At the PET-OMAD-S (machine-learned potential) level, Cu2CdSiSTe2Se (Cm) (shear strain of +1.2% between the [100] and [010] directions) shows a softest optical mode frequency at q = 0 (negative if unstable) of 40.16 1/cm.
At the HSE level, TaMo5 (Cmmm) (biaxially strained by +1% in the (001) plane) shows a softest optical mode frequency at q = 0 (negative if unstable) of 160.3 1/cm.
According to GGA-PBEsol, ZnNiSb2 (P-3m1) has a softest optical mode frequency at q = 0 (negative if unstable) of 108.5 1/cm, an e-ph resistivity at 300 K (I ∥ ab) of 14.45 uOhm cm, a ρph(300 K) along c of 19.82 uOhm cm, an e-ph coupling constant of 0.367 and a mean free path of electrons at 300 K of 9.611 nm.
According to vdW-DF-cx, Rh2In3 (P-3m1) (at 16 GPa) has a softest optical mode frequency at q = 0 (negative if unstable) of 123.7 1/cm.
At the PET-MAD-S 1.6+D3(BJ) (machine-learned potential) level, Ca4TeSe3 (R-3m) shows a softest optical mode frequency at q = 0 (negative if unstable) of 69.49 1/cm.
According to GGA-PBEsol, Cd2SiSeS3 (P1) (with the lattice vectors of Hg2SiSeS3) has a softest optical mode frequency at q = 0 (negative if unstable) of 60.08 1/cm.
According to HSE, BaZnSi (P-6m2) has a softest optical mode frequency at q = 0 (negative if unstable) of 98.87 1/cm.
At the r²SCAN level, WO3 (Pbcn) (at 6 GPa) shows a softest optical mode frequency at q = 0 (negative if unstable) of -83.40 1/cm.
At the GGA-PBEsol level, LiAu2Si (Fm-3m) shows a softest optical mode frequency at q = 0 (negative if unstable) of 77.57 1/cm and a mean free path of electrons at 300 K of 5.993 nm.
According to r²SCAN+rVV10, HfMo4Se10 (P-3m1) has a softest optical mode frequency at q = 0 (negative if unstable) of 15.65 1/cm.
According to HSE, ScGaN2 (P2/m) (biaxially strained by -1.2% in the (100) plane) has a softest optical mode frequency at q = 0 (negative if unstable) of 108.5 1/cm.
According to GGA-PBEsol, NaMg2Cd2P3 (R-3m) has a softest optical mode frequency at q = 0 (negative if unstable) of 52.97 1/cm.
According to MACE-MPA-0 (machine-learned potential), Lu2Si2Se7 (C2/m) has a softest optical mode frequency at q = 0 (negative if unstable) of -95.84 1/cm.
According to GGA-PBEsol, CoPt3Si8 (Pm-3m) has a softest optical mode frequency at q = 0 (negative if unstable) of 97.82 1/cm.
According to vdW-DF-cx, Sc2PBi (P63/mmc) (at a pressure of 1.5 GPa) has a softest optical mode frequency at q = 0 (negative if unstable) of 52.77 1/cm.
At the HSE level, platinum ditelluride (P-3m1) shows a softest optical mode frequency at q = 0 (negative if unstable) of 116.9 1/cm.
At the r²SCAN level, lead titanate (R3m) shows a softest optical mode frequency at q = 0 (negative if unstable) of 58.21 1/cm, a ⟨ε∞⟩ of 6.626, a n_avg (long-wavelength limit, mean over directions) of 2.574 and a linear birefringence (e-ray index minus o-ray index) of -0.169. In experiments on PbTiO3 (P4mm), the electronic permittivity is 7 (300 K) and the refractive index is 2.668 (ceramic, at 633 nm).
According to MACE-MPA-0 (machine-learned potential), HfTi2C3 (P3m1) (remark: doubtful) has a softest optical mode frequency at q = 0 (negative if unstable) of 110.2 1/cm.
At the GGA-PBEsol level, MgHg3S2Te2 (R3m) (+2% biaxial (0001) strain at constant perpendicular cell length) shows a softest optical mode frequency at q = 0 (negative if unstable) of 18.56 1/cm.
According to GGA-PBEsol, LaPdGe2Sn (I4mm) has a softest optical mode frequency at q = 0 (negative if unstable) of 62.56 1/cm.
At the r²SCAN level, Co2RhAl3 (Cmmm) shows a softest optical mode frequency at q = 0 (negative if unstable) of 156.0 1/cm.
According to HSE, La3P2S (P-3m1) has a softest optical mode frequency at q = 0 (negative if unstable) of 81.50 1/cm.
According to r²SCAN, Ba2CaPbTe4 (P2/m) has a softest optical mode frequency at q = 0 (negative if unstable) of 38.19 1/cm, a ⟨ε∞⟩ of 7.066 and a n_avg (long-wavelength limit, mean over directions) of 2.658.
At the GGA-PBEsol level, SrNiGe3 (I4mm) shows a softest optical mode frequency at q = 0 (negative if unstable) of 110.8 1/cm.